Simulation summary

At the r2SCAN meta-GGA level, HgMg$_3$Se$_4$ [P$\bar{4}$3m] shows a mean high-frequency relative permittivity of 5.349, a direction-averaged n(0) of 2.313 and a birefringence (n$_e$ − n$_o$) of 0.000.
At the r2SCAN meta-GGA level, Au$_2$Rb$_2$Te$_4$Th [C2/m] shows an E$_f$ of -1.04 eV atom⁻¹.
According to r²SCAN+rVV10, Rh4Ni [I4/m] has a V/N of 13.0 Å^3/atom.
At the vdW-DF-C09 level, AlFe$_2$Pt$_2$ [C2/m] shows a net magnetic moment μ of 1.10 μ_B/atom.
At the r2SCAN meta-GGA level, InScCu2O2Te2 [P4mm] shows an E$_f$ of -1.27 eV atom⁻¹.
At the r2SCAN meta-GGA level, Tl2ZrCl4Br2 [C2/m] (remark: doubtful: two programs disagree under PBEsol) shows a cell parameter along the c axis of 7.294 Å.
According to MACE-MPA-0 (machine-learned potential), CuMo$_6$Ru [Pm$\bar{3}$] (remark: without LO-TO splitting) has a highest Γ-point phonon frequency of 183 1/cm.
According to rSCAN, AgCuScY [F$\bar{4}$3m] has a V/N of 20.5 Å^3/atom.